rocksalt scandium monobismuthide was studied in r2SCAN+rVV10, quasi-harmonic to first order, where its isochoric temperature derivative of pressure at 300 K from r2SCAN equals 2.29 MPa/K, its mode-averaged Gruneisen parameter ⟨γ⟩ at T = 300 K (vdW-corrected r2SCAN) equals 1.54 and its vdW-corrected r2SCAN CLTE at T = 300 K, averaged over the three axes equals 11.8 ppm/K.
rhombohedral PbSnSe2 (R-3m) was studied in r2SCAN+rVV10, quasi-harmonic to first order, where its isochoric temperature derivative of pressure at 300 K from r2SCAN equals 4.22 MPa/K, its average Grüneisen parameter at 300 K (r2SCAN) equals 2.90 and its mean linear thermal expansion coefficient at 300 K from r2SCAN equals 26.2 ppm/K.
Within r2SCAN+rVV10, quasi-harmonic to first order, trigonal Li3YBi2 (P-3m1) is found to have an isochoric temperature derivative of pressure at 300 K from r2SCAN of 2.58 MPa/K, an average Grüneisen parameter at 300 K (r2SCAN) of 1.54 and a mean linear thermal expansion coefficient at 300 K from r2SCAN of 20.7 ppm/K.
Ca4Bi3 (I-43d) was studied in r2SCAN+rVV10, quasi-harmonic to first order, where its isochoric temperature derivative of pressure at 300 K from r2SCAN equals 2.05 MPa/K, its mode-averaged Gruneisen parameter ⟨γ⟩ at T = 300 K (vdW-corrected r2SCAN) equals 1.59 and its vdW-corrected r2SCAN CLTE at T = 300 K, averaged over the three axes equals 18 ppm/K.